First-principles data

[DFT-PBEsol] Pd2Ni2Zn3 (R-3m), (100) surface, 10.0 Å film: work function = 4.53 eV
[DFT-PBEsol] Nb10C7 (C2/m, No. 12), (010) facet, 15.5 Å thick: work function = 3.46 eV
[DFT-r2SCAN] L10 PdCd, (110) facet, 8.5 Å thick: work function = 4.23 eV
[v2-sregTM] LaPdIn2, (001) slab, film thickness ~11 Å: work function = 3.94 eV
[rev-vdW-DF2] HfTa3WC5 (I4mm, No. 107), (110) facet, 4.5 Å thick: work function = 3.76 eV
[DFT-HSE06] W2Al (P-3m1, No. 164), (11-20) facet, 6.6 Å thick: work function = 4.89 eV
[r2SCAN+rVV10] Mo3RuCo2Si3 (P3m1, No. 156), (11-20) facet, 7.9 Å thick: work function = 4.49 eV
[DFT-PBEsol] AuCu (Pm-3m, No. 221), (110) facet, 4.3 Å thick: work function = 5.09 eV